CsMoO<sub>7</sub>P<sub>2</sub> (P2<sub>1</sub>/c)
functional: r²SCAN+U
n(Cs 5p) per atom summed over filled states: 6.0
occupied Cs 5p band center relative to the valence band maximum: -7.07 eV
n(Mo 4d) per atom summed over filled states: 4.0
occupied Mo 4d band center relative to the valence band maximum: -2.61 eV
n(P 3p) per atom summed over filled states: 1.1
occupied P 3p band center relative to the valence band maximum: -6.55 eV

Al<sub>4</sub>La<sub>2</sub>Pt<sub>3</sub>Sn (P-4m2)
functional: r2SCAN
n(La 5d) per atom summed over filled states: 2.2
centre of gravity of the occupied La 5d states with respect to the Fermi energy: -2.37 eV
n(La 4f) per atom summed over filled states: 0.2
centre of gravity of the occupied La 4f states with respect to the Fermi energy: -1.91 eV
n(Pt 5d) per atom summed over filled states: 9.0
centre of gravity of the occupied Pt 5d states with respect to the Fermi energy: -3.60 eV

TiNi6Sn (P4/mmm)
functional: r2SCAN
n(Sn 5p) per atom summed over filled states: 3.0
centre of gravity of the occupied Sn 5p states with respect to the Fermi energy: -4.69 eV

GeSeTe (P1)
functional: r²SCAN+rVV10
C<sub>45</sub>: -1.1 GPa
C<sub>46</sub>: -0.4 GPa
C<sub>56</sub>: 3.5 GPa